First-principles data

## substitutional Ru on the Te site in freestanding 2H-MoTe2 monolayer
rev-vdW-DF2 results
stable charge state at midgap Fermi level: 0.00 e

## extra Ni atom on the surface of free-standing pentagonal monolayer PdS2
rev-vdW-DF2 results
stable charge state at midgap Fermi level: 0.00 e

## Fe on W's site beside O on Se's site in free-standing monolayer 2H-WSe2
r²SCAN+rVV10 results
stable charge state at midgap Fermi level: 0.00 e

## freestanding 1T-PtSe2 monolayer with one S adatom
DFT-HSE06 results
stable charge state at midgap Fermi level: 0.00 e
sole thermodynamically stable charge: 0.00 e